Calculated properties

LiYS2 [I41/amd], (110) surface, 9.5 Å film
functional: DFT (r2SCAN)
specific surface energy: 1.00 J m-2

rhombohedral AlBiO6Ru2 [R3]
functional: DFT (PBEsol)
N(E) within ~0.4 eV of E_F: 0.542 states/eV per atom
spin polarisation in the vicinity of the Fermi level: -43.52 %
largest local spin magnetic moment μ_spin: 0.679 μB

PtAu5Cu6 [Immm]
functional: PET-OMat-S (machine-learned potential)
V/N: 14.7 Å³/atom

trigonal S2Se2VW [P3m1]
functional: HSE06+D3(BJ)
largest local spin magnetic moment μ_spin: 1.143 μB